DFT results

Within DFT (r2SCAN), H_i–Al_Ga in indium gallium zinc oxide (InGaZnO4) in No. 10 (row-ordered Ga/Zn, charge state +1) is found to have a Bader charge of one In atom 3.0 Å from the defect center of 1.91 e, a Bader charge of one Ga atom 3.3 Å from the defect center of 1.90 e, a mean Bader charge on 2 O atoms at 3.6 Å from the defect centre of -1.30 e, a mean Bader charge on 2 Zn atoms at 3.9 Å from the defect centre of 1.33 e, a mean Bader charge on 2 Zn atoms at 4.2 Å from the defect centre of 1.33 e and a Bader charge of one O atom 5.1 Å from the defect center of -1.31 e.
Within HSE06 at r2SCAN's lattice, C_Si–Au_Si in diamond cubic Si (C3v-symmetric defect, net charge -1) is found to have a ⟨d(C–Si)⟩ (defect C, 3 neighbors, 64-site cell, 1 k-point) of 1.932 Å.
gaseous Sb(NH2)⁺ (cation of: amidoantimony) was studied in ωB97M-V//ωB97X-D3(BJ), where its ground-state 2S + 1 value equals 2.
Within r2SCAN on PBEsol geometries, interstitial H at the 1/2⟨110⟩ edge dislocation in Cu in Fm-3m (Burgers vector 1/2⟨110⟩, line along ⟨112⟩, glide plane (111), one defect per 8.7 Å of line) (remark: this method missed its lab check) is found to have a binding energy to the dislocation (positive = attractive) of 0.13 eV.
benzotriazole adsorbed on hydroxylated monoclinic ZrO2(-111), with 4.5 bridging OH per nm² (not dissociated, surface concentration 0.75E14 cm-2) was studied in r2SCAN+rVV10 (remark: at best metastable, as a reacted form is lower in r2SCAN+rVV10; a bond of the surface opens), where its Bader net charge on the adsorbed molecule or its fragments equals -0.01 e and its ΔE_vac on adsorption equals -0.48 eV.
Within hybrid DFT (HSE06), V_Al–Si_Al in α-Al2O3 in No. 167 (most favourable atomic arrangement for each defect charge) (remark: not checked against measurements) is found to have a (0/-) thermodynamic transition level above the valence band edge of 1.33 eV, a pressure derivative of the (0/-1) level position above the valence-band maximum of 0 meV/GPa and a pressure coefficient of the depth of the (0/-1) charge transition level below the conduction band edge of 51 meV/GPa.
Within HSE06-D3(BJ)//r2SCAN+rVV10, H2 adsorbed on a full inhibitor layer of 1,2,4-triazole (bound by triazole + OH* → C2H2N3* + H2O; 3.4 per nm²) on amorphous SiO2 surface bearing 4.1 OH groups per nm² (surface cell area 1.45 nm²) (remark: r2SCAN+rVV10 missed its lab check on layers' densities and losses; one patch of a glass that a learned potential made; the slab has a lower form) is found to have a molecular adsorption energy (negative if bound) of -0.14 eV.
Within HSE06 at r2SCAN's lattice, H_i–C_O in monoclinic Ga2O3 (charge +3, at a 3-fold site of O, C1 but nearly Cs symmetry, local vibrational mode: the 2nd highest of 5, a bend or wag of H across its bond to C) is found to have a ν_harm of 1370 cm⁻¹.
Within optB88-vdW//r2SCAN+rVV10, the reaction HfCp(OMe)3 → Hf(C5H5)(OMe)2* + OMe* (HfCp(OMe)3 = (cyclopentadienyl)trimethoxohafnium) at a full inhibitor layer of butanethiol (bound by BuSH → C4H9S* + ½ H2; 5.7 per nm²) on bare Ru(0001) slab (surface cell area 1.57 nm²) (remark: not checked against measurements; a structure isn't fully relaxed; from a constrained structure, not a true saddle) is found to have a transition-state energy relative to the separated reactants of 5.85 eV, a surface reaction barrier starting from the adsorbed state of 6.56 eV and a ΔE‡ shift of the TS level by the inhibitor (inhibited − uninhibited, best site on each) of 7.78 eV.
the gas-phase dissociative electron attachment e⁻ + MoCl5(OMe2) → MoCl4(OMe2) + Cl⁻ was studied in PBE0-D3(BJ)//ωB97X-D3(BJ) (remark: not checked against measurements), where its thermodynamic energy threshold E_thr at 0 K equals -1.73 eV.
titanium interstitial in amorphous Ta4N (initial guess: largest voids, structure relaxed, mean across sites) was studied in DFT (r2SCAN) (remark: not checked against measurements; a learned potential made the glass), where its solution energy with bulk titanium as the reference state equals -0.27 eV.
Within rev-vdW-DF2, the elementary step CFO* + * → CO* + F* on Co(0001) (remark: this method missed its lab check) is found to have an activation energy (Ea) relative to the adsorbed reactant state of 0.24 eV.
The reaction MoO2Br2 → MoO2Br* + Br* at a full inhibitor layer of (dimethylamino)trimethylsilane (bound by SiMe3(NMe2) → SiC5H14N* + ½ H2; 2.0 per nm²) on bare Mo(110) (1.54 nm² cell, gas at 10 Pa) was studied in transition-state theory on rev-vdW-DF2//r2SCAN+rVV10 (remark: not checked against measurements; its electronic state is in doubt; other bonds change too; the inhibitors move aside, over an unknown barrier; with estimated vibrations), where its Arrhenius activation energy at 400 °C, relative to the adsorbed state equals 0.72 eV, its log10 k_fwd (k_fwd in s⁻¹, adsorbed reactant) at 400 °C equals 7.9, its log10(k_rev/s⁻¹) at 400 °C equals 7.3 and its log10 of the site-normalized forward reaction rate in s⁻¹ at 400 °C, treating the reaction as irreversible equals 4.1.
Within CCSD(T)//ωB97X-D3(BJ), the gas-phase ion-pair formation e⁻ + tmeda → (CH3)2NCH2CH2⁺ (rearranged) + NMe2⁻ + e⁻ (parent molecule: tetramethylethylenediamine) (remark: not checked against measurements) is found to have a thermodynamic energy threshold E_thr at 0 K of 7.49 eV.
splitting of chemisorbed MoOBr3 into adsorbed MoBr3 and an oxygen adatom on Si-terminated Mo3Si(110) was studied in rev-vdW-DF2 (remark: this method puts whole depositions too far uphill), where its ΔrE for separately adsorbed species equals -0.12 eV.
a two-atom system of uncharged Na and K in free space (zero of energy at infinitely separated atoms, lowest electronic state obtained) was studied in scalar-relativistic Hartree-Fock (remark: not checked against measurements), where its interaction energy ΔE_int at 0.9 Å equals 87.60 eV, its interaction energy ΔE_int at 1 Å equals 63.07 eV, its interaction energy ΔE_int at 1.1 Å equals 45.63 eV, its interaction energy ΔE_int at 1.2 Å equals 32.52 eV, its interaction energy ΔE_int at 1.3 Å equals 22.88 eV and its interaction energy ΔE_int at 1.4 Å equals 16.06 eV.
β-Si3N4(0001) with 6.0 NH2 and 6.0 NH per nm², in which Br has replaced 6.0 NH2 per nm² (1.50 nm² supercell) was studied in r2SCAN+rVV10, where its Ev of the slab's upper half relative to E_vac equals -6.43 eV and its LUMO level of the upper half of the slab relative to vacuum equals -1.38 eV.
antimony interstitial in amorphous TaN (initial guess: largest voids, structure relaxed, mean across sites) was studied in DFT (r2SCAN) (remark: this method missed its lab check; a learned potential made the glass; single hops understate the barrier to diffusion), where its min Em (single hop) equals 3.37 eV and its saddle-point solution energy of the lowest-barrier hop vs. bulk Sb equals 5.24 eV.
Within r2SCAN with HSE06 band edges + a polaron self-interaction correction, an Y_Hf center in zircon-type HfSiO4 (remark: less sure for a partly filled d or f shell; the host's gap may be too narrow; this method missed its lab check) is found to have a (0/-) thermodynamic transition level above the valence band edge of 0.86 eV and a (0/-) thermodynamic transition level below the conduction band edge of 6.38 eV.
acid hydrolysis of the V–O bond in the V2O5 cluster model VO(OH)2-OVO(OH)2 by aqueous H3O⁺ (hydrolytic pathway, 1 M etchant, 3 added explicit waters) was studied in r2SCAN-D4/SMD//B3LYP-D4 (remark: this method missed its lab check; probably too high, as the hydronium must stay beside the bond; the metal has fewer neighbors than in many solids, so may react far more easily than its film; the metal may hold too few waters; ωB97M-V's barriers on metals are below measured ones; forms with a further bridge, which can be much lower, were left out), where its Gibbs energy of activation at 25 °C taken as the largest increase from the reactants or any preceding minimum equals 73.4 kJ/mol and its log₁₀(k_TST/s⁻¹) per bond (25 °C, [etchant] = 1 M) equals -0.1.
Within RPBE//rev-vdW-DF2, an adlayer of EtCp on Si-terminated CoSi2(111) (supercell area of 1.12 nm²) (remark: not checked against measurements; a forced packing, past saturation) is found to have an E_f per adsorbate at 5.4 nm⁻² (average, referenced to CH4(g) and H2(g)) of 9.94 eV.
Within LAK + defect scattering theory, off-center O on the Si site in rhodium silicide (RhSi) in No. 198 (remark: not checked against measurements; only the initial slope, as a whole at.% may add far less) is found to have a specific residual resistivity (dilute limit) of 523 μΩ cm per at.%.
a freestanding HfO2 membrane with (010) faces and 6 cation layers, derived from the monoclinic P21/c polymorph (double-sided H2O adsorption, 1 per side per 26 Å² cell) was studied in PBEsol on r2SCAN+rVV10 geometries (remark: not checked against measurements; sensitive to the arrangement of H), where its magnitude of the vacuum potential step across the slab equals 0.29 eV.
Within DFT (r2SCAN), an O atom (neighbours Ga at 1.80 Å (which has 4 O), In at 2.05 Å (6 O), In at 2.16 Å (6 O); 2.2 Å from the defect) at an O vacancy (charge +2; the missing O was bonded to 1 In and 2 Ga; nearest metals Ga at 2.3 Å, In at 2.5 Å, Ga at 2.6 Å, In at 3.1 Å and In at 3.6 Å) in non-crystalline In–Ga–Zn oxide with [In]:[Ga]:[Zn] = 2:1:1 (remark: such values missed their lab check; a learned potential made the glass) is found to have a ¹⁷O quadrupolar coupling constant C_Q of 4.41 MHz and a quadrupole asymmetry parameter η of 0.59.